When the reaction Zr(hfac)2* + F* + Hhfac(g) → Zr(hfac)3* + HF(g) at a top Zr atom (originally bonded to 6 F) on beta-ZrF₄ (100) (lateral cell area of 1.54 nm²) is calculated with RPBE//r2SCAN+rVV10 (remark: not checked against measurements; a state may be metastable; crowded by its periodic images), the reaction energy of the ligand's uptake is 2.66 eV.

We ran ωB97M-V//r2SCAN+rVV10 on the reaction Ga* + F* + SiCl4(g) → GaCl* + SiFCl3(g) at a top Ga atom (originally bonded to 6 F) on hexacoordinate site on the (01-12) face of GaF₃ (lateral cell area of 2.01 nm²) (remark: not checked against measurements) and found that its reaction energy of the ligand's uptake is -0.78 eV.

When the reaction Zr(CH3)* + F* + Al(CH3)3(g) → Zr(CH3)2* + AlF(CH3)2(g) at a top Zr atom (originally bonded to 6 F) on amorphous ZrF₄ model (lateral cell area of 1.39 nm²) is calculated with HSE06-D3(BJ)//r2SCAN+rVV10 (remark: not checked against measurements; one site of one small amorphous model), the reaction energy of the ligand's uptake is 0.25 eV.

We ran HSE06-D3(BJ)//r2SCAN+rVV10 on the reaction Al(HCOO)* + HCOOH(g) → Al(HCOO)2* + H* (on O) at a top Al atom (originally bonded to 3 O) on clean amorphous Al₂O₃ surface (lateral cell area of 1.11 nm²) (remark: not checked against measurements; one patch of a glass that a learned potential made) and found that its reaction energy of the ligand's uptake is -2.58 eV.

When the reaction Zn* + PMe3(g) → Zn(PMe3)* at a top Zn atom (originally bonded to 4 Cl) on δ-ZnCl2(100) (1.82 nm² cell) is calculated with rev-vdW-DF2//r2SCAN+rVV10 (remark: not checked against measurements), the reaction energy of the ligand's uptake is -1.00 eV.

When the reaction Hf* + F* + Si(CH3)3(OCH3)(g) → Hf(OCH3)* + SiF(CH3)3(g) at a top Hf atom (originally bonded to already come out onto the surface, 6.3 Å from its site, and has 6 F) on fluorinated monoclinic HfO2(-111), with 18.3 F per nm² (in a rebuilt form of the surface, 1.31 nm² cell) is calculated with HSE06-D3(BJ)//r2SCAN+rVV10 (remark: not checked against measurements; includes a rearrangement of the surface; the surface has many rebuilt forms, and lower ones may exist; the surface is metastable, as it has a lower form), the reaction energy of the ligand's uptake is -0.44 eV.

When the reaction Co(NMe3)* + NMe3(g) → Co(NMe3)2* at a top Co atom (originally bonded to 5 Cl) on CoCl2(10-14) (1.49 nm² cell) is calculated with HSE06-D3(BJ)//r2SCAN+rVV10 (remark: not checked against measurements), the reaction energy of the ligand's uptake is -0.24 eV.

We ran ωB97M-V//r2SCAN+rVV10 on the reaction Zn(THF)* + THF(g) → Zn(THF)2* at a top Zn atom (originally bonded to 4 F and 1 O) on fluorinated ZnO(10-10) in the wurtzite structure, 11.9×10¹⁴ F/cm² (lateral cell area of 1.34 nm²) (remark: not checked against measurements; the surface is metastable, as it has a lower form) and found that its reaction energy of the ligand's uptake is -1.21 eV.

We ran RPBE//r2SCAN+rVV10 on the reaction Mg* + F* + HBr(g) → MgBr* + HF(g) at a top Mg atom (originally bonded to 5 F) on MgF₂ (110) surface (lateral cell area of 1.58 nm²) (remark: not checked against measurements; a state may be metastable) and found that its reaction energy of the ligand's uptake is 1.27 eV.

We ran r2SCAN+rVV10 on the reaction Sc* + F* + H(Me2amd)(g) → Sc(Me2amd)* + HF(g) (Me2amd = N,N'-dimethylacetamidinate) at a top Sc atom (originally bonded to 5 F) on (100) ScF₃ at the fivefold site (lateral cell area of 1.62 nm²) (remark: not checked against measurements) and found that its reaction energy of the ligand's uptake is -0.22 eV.

We ran ωB97M-V//r2SCAN+rVV10 on the reaction Ti(Me2amd)2* + H(Me2amd)(g) → Ti(Me2amd)3* + H* (on O) (Me2amd = N,N'-dimethylacetamidinate) at a top Ti atom (originally bonded to 5 O) on clean (101) surface of anatase TiO₂ (lateral cell area of 1.55 nm²) (remark: not checked against measurements; a state may be metastable) and found that its reaction energy of the ligand's uptake is -0.27 eV.

When the reaction Sn(CH3)* + F* + CH4(g) → Sn(CH3)2* + HF(g) at a top Sn atom (originally bonded to 6 F) on SnF₄ (001) surface (lateral cell area of 1.65 nm²) is calculated with ωB97M-V//r2SCAN+rVV10 (remark: not checked against measurements; a state may be metastable), the reaction energy of the ligand's uptake is 1.92 eV.

When the reaction Al(acac)* + F* + Sn(acac)2(g) → Al(acac)2* + SnF(acac)(g) at a top Al atom (originally bonded to 5 F) on (11-20) face of alpha-AlF₃ (lateral cell area of 1.39 nm²) is calculated with r2SCAN+rVV10 (remark: not checked against measurements; a state may be metastable), the reaction energy of the ligand's uptake is -0.60 eV.

When the reaction Zr(acac)* + Hacac(g) → Zr(acac)2* + H* (on O) at a top Zr atom (originally bonded to 6 O) on bare monoclinic ZrO2(-111) (1.33 nm² cell) is calculated with RPBE//r2SCAN+rVV10 (remark: not checked against measurements; a state may be metastable; crowded by its periodic images), the reaction energy of the ligand's uptake is -0.18 eV.

We ran ωB97M-V//r2SCAN+rVV10 on the reaction Sn(CH3COO)* + CH3COOH(g) → Sn(CH3COO)2* + H* (on O) at a top Sn atom (originally bonded to 5 O) on clean rutile SnO₂(110) surface (lateral cell area of 1.29 nm²) (remark: not checked against measurements; a state may be metastable; sensitive to the slab's thickness) and found that its reaction energy of the ligand's uptake is -0.92 eV.

We ran RPBE//r2SCAN+rVV10 on the reaction Li* + F* + H2(g) → LiH* + HF(g) at a top Li atom (originally bonded to 5 F) on LiF (100) surface (lateral cell area of 1.18 nm²) (remark: not checked against measurements) and found that its reaction energy of the ligand's uptake is 2.38 eV.

We ran RPBE//r2SCAN+rVV10 on the reaction LaBr* + F* + SiBr4(g) → LaBr2* + SiFBr3(g) at a top La atom (originally bonded to 9 F) on LaF3(0001) (1.33 nm² cell) (remark: not checked against measurements) and found that its reaction energy of the ligand's uptake is -0.39 eV.

We ran r2SCAN+rVV10 on the reaction Ni* + F* + Al(CH3)3(g) → Ni(CH3)* + AlF(CH3)2(g) at a top Ni atom (originally bonded to 5 F) on NiF₂ (110) surface (lateral cell area of 1.20 nm²) (remark: not checked against measurements) and found that its reaction energy of the ligand's uptake is 0.15 eV.

When the reaction Hf* + F* + SiI4(g) → HfI* + SiFI3(g) at the added Hf atom (originally bonded to 6 F) on HfF₄(100) with one added HfF₄ unit (lateral cell area of 1.52 nm²) is calculated with r2SCAN+rVV10 (remark: not checked against measurements), the reaction energy of the ligand's uptake is -0.18 eV.

When the reaction La(acac)2* + Cl* + Hacac(g) → La(acac)3* + HCl(g) at a top La atom (originally bonded to 8 Cl) on LaCl₃ (10-10) surface (lateral cell area of 1.96 nm²) is calculated with rev-vdW-DF2//r2SCAN+rVV10 (remark: not checked against measurements), the reaction energy of the ligand's uptake is 0.26 eV.

We ran rev-vdW-DF2//r2SCAN+rVV10 on the reaction Ca* + F* + HCl(g) → CaCl* + HF(g) at a top Ca atom (originally bonded to 7 F) on CaF₂ (111) surface (lateral cell area of 1.52 nm²) (remark: not checked against measurements) and found that its reaction energy of the ligand's uptake is -0.11 eV.

We ran HSE06-D3(BJ)//r2SCAN+rVV10 on the reaction InBr* + F* + HBr(g) → InBr2* + HF(g) at a top In atom (originally bonded to 3 O and 3 F) on F-covered bixbyite In₂O₃(111) with 3.4 F atoms per nm² (lateral cell area of 1.78 nm²) (remark: not checked against measurements; a state may be metastable) and found that its reaction energy of the ligand's uptake is -0.71 eV.

When the reaction MgH* + Cl* + H2(g) → MgH2* + HCl(g) at a top Mg atom (originally bonded to 5 Cl) on MgCl₂ (10-14) surface (lateral cell area of 1.56 nm²) is calculated with rev-vdW-DF2//r2SCAN+rVV10 (remark: not checked against measurements), the reaction energy of the ligand's uptake is 2.14 eV.

When the reaction Fe* + Cl* + H2(g) → FeH* + HCl(g) at a top Fe atom (originally bonded to 5 Cl) on FeCl₂ (10-14) surface (lateral cell area of 1.50 nm²) is calculated with RPBE//r2SCAN+rVV10 (remark: not checked against measurements; a structure isn't fully relaxed; its electronic state is in doubt), the reaction energy of the ligand's uptake is 1.02 eV.